DFT results

formula, symmetry, case, functional, work function [eV]
Ti4IrAu(101) surface, #123, 11.6 Å thick layer, DFT (r2SCAN), 3.24
Sr2Au(001) surface, #58, 9.0 Å thick layer, r2SCAN+SOC, 2.65
CoPt2Ge4(010) surface, #12, 8.3 Å thick layer, HSE12, 4.50
Sc2N(001) surface, #141, 7.1 Å thick layer, DFT (PBEsol), 2.88
TaCoNi, I4mm, "(100) surface, 7.8 Å film", DFT (LDA), 4.52
TaWMoSi6, I4mm, "(110) surface, 6.8 Å film", DFT (r2SCAN), 4.18
MoPt2Cu(110) surface, #123, 7.8 Å thick layer, DFT (LDA), 5.27
NbWMo3, I4mm, "(100) surface, 9.5 Å film", DFT (r2SCAN), 3.94